{"compound": "a single Ru adatom at an A step (with a square microfacet) of Au(111)", "method": "DFT (PBEsol)", "remark": "the same calculation in r2SCAN+rVV10 missed its lab check on metal adatoms; the adatom is metastable, as it's lower once it enters or rearranges the surface", "E_ads at the step foot (vs. free atom, negative = bound) [eV]": -4.838}
{"compound": "isolated Ta atom adsorbed at the B-type ledge of Pt(111) (triangular microfacet geometry)", "method": "r2SCAN+rVV10", "remark": "this method missed its lab check on metal adatoms; the adatom is metastable, as it's lower once it enters or rearranges the surface; the slab's magnetism may be an artefact", "E_ads at the step foot (vs. free atom, negative = bound) [eV]": -9.557}
{"compound": "isolated Al adatom at an Ti-alloyed B-type step edge on Al(111) (Ti in alternate edge sites)", "method": "DFT (PBEsol)", "remark": "the same calculation in r2SCAN+rVV10 missed its lab check on metal adatoms; the added element's arrangement is assumed", "E_ads at the step foot (vs. free atom, negative = bound) [eV]": -3.816}
{"compound": "isolated Ni atom adsorbed at the B-type ledge of Ru(0001) (triangular microfacet geometry)", "method": "RPBE", "remark": "the same calculation in r2SCAN+rVV10 missed its lab check on metal adatoms", "E_ads at the step foot (vs. free atom, negative = bound) [eV]": -4.041}
{"compound": "single Zr atom adsorbed at an A-type, square-microfaceted step of Os(0001)", "method": "r2SCAN+rVV10", "remark": "this method missed its lab check on metal adatoms", "E_ads at the step foot (vs. free atom, negative = bound) [eV]": -8.498}
{"compound": "a single Ag adatom at an A step (with a square microfacet) of Zr(0001)", "method": "r2SCAN+rVV10", "remark": "this method missed its lab check on metal adatoms; the slab's magnetism may be an artefact", "E_ads at the step foot (vs. free atom, negative = bound) [eV]": -3.673}